DFT results

crystal & symmetry & method & remark & result \\
\hline
ScIn2AlGaN5 & Cm & HSE06 hybrid DFT & doubtful & reciprocal of the direction-averaged inverse hole effective mass 0.666 m_e \\
Ta₂Sr₂O₇ & C2/m, no. 12 & r2SCAN meta-GGA & doubtful & reciprocal of the direction-averaged inverse hole effective mass 1.753 m_e \\
Cu₂SiSeTe₂ & Cmc2₁, no. 36 & BEEF-vdW & - & reciprocal of the direction-averaged inverse hole effective mass 0.522 m_e \\
AlGa₃Sb₂As₂ & Amm2, no. 38 & r2SCAN meta-GGA & - & reciprocal of the direction-averaged inverse hole effective mass 0.091 m_e; alloy formation enthalpy from the Amm2 parent compounds Ga₃AlSb₄ and Ga₃AlAs₄ 37.01 meV atom⁻¹ \\